Relaxed structures from a DFT study of the gas-phase protolysis Pt(MeCp)(CH3)3 + CH3C(O)OH → Pt(CH3C(O)O)(CH3)3 + MeCpH; MeCpH: 1-methylcyclopentadiene

They can include metastable forms and fragments. Learned potentials proposed many of the starting structures.

A free molecule (5 C, 12 H, 2 O and 1 Pt atoms, singlet), relaxed in ωB97X-D3(BJ):
20
pbc="F F F"
Pt -0.417 -0.393 -0.28
C -0.227 -1.341 -2.042
H -0.695 -0.826 -2.895
H 0.847 -1.477 -2.246
H -0.697 -2.336 -1.942
C -2.32 -0.011 -0.802
H -2.701 0.795 -0.154
H -2.463 0.273 -1.855
H -2.91 -0.927 -0.61
C 0.198 1.327 -1.087
H -0.067 2.116 -0.368
H 1.289 1.244 -1.195
H -0.28 1.504 -2.059
C 1.868 0.093 3.052
H 2.926 0.212 2.78
H 1.517 0.945 3.647
H 1.775 -0.822 3.659
C 1.028 -0.071 1.815
O 1.495 -0.677 0.799
O -0.164 0.372 1.782

The products' complex (11 C, 20 H, 2 O and 1 Pt atoms, singlet), relaxed in ωB97X-D3(BJ):
34
pbc="F F F"
Pt -1.324 -0.097 -0.071
C -2.536 -1.708 -0.184
H -3.572 -1.441 -0.431
H -2.503 -2.206 0.796
H -2.133 -2.381 -0.956
C -2.06 0.484 -1.872
H -1.241 0.382 -2.604
H -2.416 1.525 -1.875
H -2.893 -0.16 -2.189
C -2.839 0.98 0.72
H -3.817 0.735 0.28
H -2.87 0.756 1.8
H -2.666 2.061 0.583
C 3.58 0.334 -0.212
H 3.462 -0.608 -0.773
H 4.241 0.988 -0.805
H 4.08 0.111 0.742
C 2.244 0.969 0.008
C 1.385 1.467 -1.129
H 1.858 2.327 -1.638
C 0.11 1.899 -0.445
H -0.661 2.499 -0.925
C 0.257 1.714 0.904
H -0.438 2.048 1.677
C 1.581 1.134 1.174
H 1.935 0.848 2.166
C 1.622 -2.61 1.23
H 1.891 -3.33 0.446
H 2.507 -1.993 1.455
H 1.322 -3.127 2.15
C 0.524 -1.695 0.756
O -0.26 -1.154 1.593
O 0.402 -1.433 -0.482
H 1.228 0.684 -1.888
